Computed values

amorphous InGaZnO4 with a low mass density of 4.75 g cm⁻³, Ga atom (bonded to 4 O at 1.83 to 1.87 Å), defect-free, melt-quenched sample 8
functional: HSE06 on r2SCAN geometries
remark: such values missed their lab check; a learned potential made the glass
⁷¹Ga quadrupolar coupling constant C_Q: 24.6 MHz